Calculated properties

| formula | symmetry | system | method | average electron effective mass [m0] |
|---|---|---|---|---|
| InGaAl3Sb5 | Imm2 | - | r2SCAN+SOC | 0.10 |
| GeSbTe | Pnna, #52 | 2D sheet, 2 layers | r2SCAN+D3(BJ) | 0.51 |
| SrThBr6 | Pmma, #51 | 2D sheet, 1 layer | HISS | 1.02 |
| YLuBiSbO8 | C2 | - | TASK | 0.55 |
| Ca8BiAs3O2 | Amm2, #38 | - | EV93 | 0.28 |
| Cs2AgAuCl2Br4 | I4/mmm, #139 | - | DFT-PBEsol | 0.24 |
| Cs3Ag2Cl3I2 | I4/mmm, #139 | - | DFT-PBEsol | 0.40 |
| thallous oxide (Tl2O) | R-3m, #166 | - | r2SCAN+rVV10 | 0.18 |
| SrAgTaS4 | P21/m, #11 | - | DFT-PBEsol | 1.29 |
| Zn2CuGaS4 | I-42m | - | HSE12s | 0.20 |
| Bi2SeO6 | Ccce, #68 | - | DFT (r2SCAN) | 0.49 |
| KNa3O2 | Imma, #74 | - | DFT (r2SCAN) | 0.37 |